r²SCAN predicts that CaNiAs [P63/mmc] has a volume of 19.3 Å³ per atom.
r2SCAN+rVV10, averaged at 300 K predicts that CsYTe2 [R-3m] has a direction-averaged hole mass of 0.55 m₀.
Boltzmann equation in r2SCAN+rVV10 predicts that SmOBr [R-3m] (temperature: 300) has a Tr(κL)/3 at 300 K from DFT (r2SCAN) and the Boltzmann transport equation of 11.10 W/mK, a minimum over directions of the lattice thermal conductivity κl at 300 K from r2SCAN Boltzmann transport of 1.52 W/mK, a ratio of the largest to the smallest principal lattice thermal conductivity at 300 K in r2SCAN with van der Waals interactions of 10.4, a mean phonon Γ/ω (r2SCAN+vdW, 300 K) of 1.0 % and a Wigner coherence term as a fraction of the total lattice thermal conductivity at 300 K (r2SCAN, Boltzmann transport) of 1 %.
HSE predicts that tetragonal K3In5Se8 (potassium indium selenide) [P422] has a theoretical Eg^dir of 2.51 eV.